triclinic K2MnSe2S [P-1] by r²SCAN+rVV10 → energy offset ΔE to the next same-spin valence band 0.01 eV
monoclinic Rb3BaPu2O9 [Cm] by DFT (r2SCAN) → energy offset ΔE to the next same-spin valence band 0.80 eV